Computed values

Within r²SCAN, an interstitial Li atom in a-SiOₓ (x = 1.5) (q = +1, ensemble mean over amorphous models, lowest-energy site in each) (remark: this method missed its lab check; the glass is a bond-switching model) is found to have a distance from Li to its nearest atom of 1.94 Å. an Li atom inserted into amorphous GeO₂ (q = +1, ensemble mean over amorphous models, lowest-energy site in each) was studied in r²SCAN (remark: this method missed its lab check; a learned potential made the glass), where its distance from Li to its nearest atom equals 1.98 Å. an Li atom inserted into amorphous LaAlO₃ (q = +1, ensemble mean over amorphous models, lowest-energy site in each) was studied in r²SCAN (remark: this method missed its lab check; a learned potential made the glass), where its distance from Li to its nearest atom equals 1.84 Å. Within r²SCAN, interstitial Li at the In-core 90° Lomer dislocation in indium(III) phosphide in F-43m (Burgers vector 1/2⟨110⟩, line along ⟨110⟩, glide plane (001), core structure: 5/7 ring, one defect per 16.7 Å of line) (remark: the crystal between the cell's cores is strongly sheared) is found to have a distance from Li to its nearest atom (at the core, charge +1) of 2.47 Å, a Löwdin charge of Li (at the core, charge +1) of 0.76 e, a distance of its best site from the core's centre (charge +1) of 5.2 Å and an excess Voronoi volume of its best site in the clean core (charge +1) of -3.7 %. Within r²SCAN, Li interstitial at the c-screw threading dislocation of gallium(III) nitride in P6₃mc (b = [0001], u = [0001], lowest-energy core of those found, linear defect density 1/(10.4 Å)) is found to have a distance from Li to its nearest atom (in the bulk, charge +1) of 1.95 Å and a Löwdin charge of Li (in the bulk, charge +1) of 0.83 e. Within r²SCAN, interstitial Li in H-free amorphous SiOC at 9% C (q = +1, ensemble mean over amorphous models, lowest-energy site in each) (remark: this method missed its lab check; the glass is a bond-switching model) is found to have a distance from Li to its nearest atom of 1.93 Å. one Li interstitial in organosilicate glass (SiCOH) with one CH3 per Si (q = +1, ensemble mean over amorphous models, lowest-energy site in each) was studied in r²SCAN (remark: this method missed its lab check; the glass is a bond-switching model), where its distance from Li to its nearest atom equals 1.98 Å. an extra Li atom in amorphous hydrogenated SiC (SiC:H) containing 42% H (q = +1, ensemble mean over amorphous models, lowest-energy site in each) was studied in r²SCAN (remark: this method missed its lab check; the glass is a bond-switching model), where its distance from Li to its nearest atom equals 1.89 Å. Within r²SCAN, atomic Li incorporated interstitially in a-C:H ([H] = 36 at.%) (q = 0, ensemble mean over amorphous models, lowest-energy site in each) (remark: this method missed its lab check; the glass is a bond-switching model; charge or spin leaves the guest in some cells) is found to have a distance from Li to its nearest atom of 2.06 Å. Li on Zr's site at the I2 stacking fault on (0001) in Zr in P63/mmc was studied in r²SCAN, where its distance from Li to its nearest atom (on the site nearest the fault plane) equals 3.201 Å, its distance from Li to its nearest atom (far from the fault) equals 3.164 Å and its relaxation volume (far from the fault) equals -5.9 Å³. Within r²SCAN, an Li atom inserted into amorphous MgSiO₃ (q = +1, ensemble mean over amorphous models, lowest-energy site in each) (remark: this method missed its lab check; a learned potential made the glass) is found to have a distance from Li to its nearest atom of 1.88 Å.